First-principles data

Crystal; Space group; Theory; Result
Sc4Pd2Ga5; P2/m; DFT-r2SCAN; "distance between the nearest palladium and gallium atoms 2.62 Å; smallest gallium–gallium separation d_min 2.66 Å; distance between the nearest scandium and palladium atoms 2.71 Å"
Y5Sb3S; P63/mcm; r2SCAN+rVV10; "distance between the nearest yttrium and sulfur atoms 2.78 Å; distance between the nearest yttrium and antimony atoms 3.10 Å"
La3GaSi; P21/m; DFT-r2SCAN; "distance between the nearest gallium and silicon atoms 2.58 Å; distance between the nearest lanthanum and silicon atoms 3.20 Å"
SnPt6Sc5; Immm; DFT-r2SCAN; "distance between the nearest scandium and platinum atoms 2.76 Å; distance between the nearest platinum and tin atoms 2.94 Å"
TiBeBaO4; Cm; DFT-r2SCAN; "distance between the nearest beryllium and oxygen atoms 1.62 Å; distance between the nearest titanium and oxygen atoms 1.81 Å; distance between the nearest barium and oxygen atoms 2.62 Å"
PtRh2NiFe; P21/m; DFT-r2SCAN; "distance between the nearest iron and rhodium atoms 2.49 Å; distance between the nearest nickel and platinum atoms 2.57 Å; distance between the nearest nickel and rhodium atoms 2.57 Å"
Ca10(PO4)6S; P-3; DFT-r2SCAN; "distance between the nearest phosphorus and oxygen atoms 1.54 Å; distance between the nearest calcium and oxygen atoms 2.32 Å; distance between the nearest calcium and sulfur atoms 2.91 Å"
Tl2Zn(SO4)2·6H2O; P21/c; DFT-r2SCAN; "distance between the nearest hydrogen and oxygen atoms 0.98 Å; distance between the nearest sulfur and oxygen atoms 1.48 Å; distance between the nearest zinc and oxygen atoms 2.04 Å; distance between the nearest thallium and oxygen atoms 2.79 Å"